Calculations on trigonal Zn2BeS3 in P3m1 ((10-10) biaxial strain, ε = +1%) with B3LYP yield a computed smallest direct gap of 4.361 eV.
With PET-OMAD-S (machine-learned potential), we obtain for orthorhombic ScMgB4 in Pmmm a transverse speed of sound in a polycrystal of 6.877 km/s and an elastic Debye temperature of 1056 K.
Calculations on hexagonal CdAu in P6_3/mmc with RPBE (remark: without LO-TO splitting) yield a highest zone-center phonon of 168 cm-1.
With HSE06@PBE, we obtain for tetragonal ordered Ge0.5Si0.5C in P-4m2 (ε_biax = +2% in the (100) plane, all other strains zero) a computed band gap of 2.2 eV.